DFT results

With r2SCAN meta-GGA, we obtain for ZrRu3Al2 intermetallic (Cmmm) an incompressibility of 207 GPa.
Calculations on Ac4Co3WO12 (P21/c) with r2SCAN+U yield a formation energy from the elements of -2.77 eV per atom.
Calculations on an interstitial H atom (H_{i}) in BaPd intermetallic (Pm-3m) with r2SCAN meta-GGA yield a change in the cell's net magnetic moment due to a single hydrogen interstitial of 0.00 Bohr magnetons.
Calculations on the (0001) facet of Sb4Te (P-3m1) with r2SCAN+D4 yield an electron work function of 4.10 eV.